| Compound | Case | Method | Remark | Result |
|---|---|---|---|---|
| the reaction Ir(CH2CHCH2)3(g) + 6 HCHO(g) → Ir(s) + 9/2 C2H4(g) + 6 CO(g) + 9/2 H2(g) | - | CCSD(T) with measured sublimation enthalpies | - | ΔH_rxn(298 K) -0.08 eV |
| interstitial F in amorphous In-Ga oxide (In:Ga = 1:5) | at a site where it rests at charge -1 as a fluoride ion, with F bonded to Ga at 1.95 Å, In at 2.30 Å, Fermi level at the conduction band minimum, against ½F2 | DD-PBE0 | a learned potential made the glass; not checked against measurements; one site in one model | defect formation energy E^f[X^q] for q = -1 -3.95 eV |
| the reaction SiF2I2* → SiFI2* + F* on Si-terminated C49-TiSi2(021) (axes a < c < b) | - | harmonic transition-state theory on r²SCAN+rVV10//rev-vdW-DF2 | the same calculation in rev-vdW-DF2 missed its lab check on barriers; the path may rise further; only an estimate, as no saddle converged | log₁₀ of the forward rate constant kf (s⁻¹) at 200 °C 5.5; log₁₀ of the forward rate constant kf (s⁻¹) at 300 °C 6.7; log₁₀ of the forward rate constant kf (s⁻¹) at 400 °C 7.6; log10 of the reverse rate coefficient in s⁻¹ per surface site at 300 °C, for unit coverages of the reacting species 0.4; log10 of the reactive uptake coefficient per gas-surface collision at T = 300 °C -6.8 |
| gas-phase dissociation Sn(OMe)2 → Sn(OMe) + OCH3 | - | ωB97M-V//ωB97X-D3(BJ) | not checked against measurements | bond dissociation energy at 0 K 3.47 eV |
| H2PO4⁻-mediated Mo–O bond scission in the MoO3 model cluster MoO2(OH)-OMoO2OH in water | 3 added explicit waters, c(etchant) = 1 mol/L, via initial addition of the new group to the metal | ωB97M-V/SMD//B3LYP-D4 | this method missed its lab check; includes the metal's uptake of water; the metal may hold too few waters; forms with a further bridge, which can be much lower, were left out | E_elec(RC) rel. to isolated reactants -97.5 kJ/mol; E_elec rel. to isolated reactants (TS1, Mo-O formation/H transfer) -91.4 kJ/mol; electronic energy of the intermediate (bond intact, new non-water ligand on the metal) relative to separated reactants -110.3 kJ/mol; ΔE_elec of the product complex vs. separated reactants -85.4 kJ/mol |
| nitrogen-on-oxygen substitutional defect in amorphous indium-gallium-zinc oxide (In:Ga:Zn molar ratio of 1:1:4) | O site, first shell in the undefected cell: 2 Ga at 1.84, 1.88 Å + 2 Zn at 2.02, 2.25 Å | HSE06 (relaxed in HSE06) | a learned potential made the glass; not checked against measurements, and a related check on crystals missed; one site in one model | (+/0) CTL below the CBM 0.42 eV; (+/0) CTL above the VBM 2.00 eV |
| otherwise H-covered Si(001) with a (2×1) reconstruction | reaction AsH2C(CH3)3(g) → AsHC(CH3)3* + H* (dissociative adsorption; AsHC(CH3)3 goes to the Si atom and H to the Ge atom) at the two atoms of one dimer (bare Si and bare Ge), slab model with a 2.36 nm² lateral cell | rev-vdW-DF2//r²SCAN+rVV10 | not checked against measurements | binding energy before reaction (negative if bound) -1.22 eV; product energy referenced to the separated reactants -2.06 eV |
| ZnO | Al_Zn defect, most favourable atomic arrangement for each defect charge | DD-r²SCAN | not checked against measurements | trace of the relaxation volume tensor for q = +1, EF at the VBM -2.1 Å^3; relaxation volume for q = +1, EF at the CBM 0.4 Å^3; dE_f/dε_∥ ((001) biaxial strain, tension positive, charge state +1, EF = E_VBM) 7 meV/%; ∂E_form/∂ε for [100] uniaxial loading with free lateral relaxation, tensile strain positive, charge +1, Fermi energy at the VBM 2 meV/% |